At the r2SCAN's bands and phonons, by Fröhlich's formula level, ordered Mg₀.₇₅Hg₀.₂₅Te (space group P4̄3m) shows a Fröhlich α (electron or hole, whichever is larger) with r2SCAN phonons of 1.6.
According to r2SCAN's bands and phonons, by Fröhlich's formula, RbS₃Sb (space group P2₁) has a Fröhlich α (electron or hole, whichever is larger) with r2SCAN phonons of 2.0.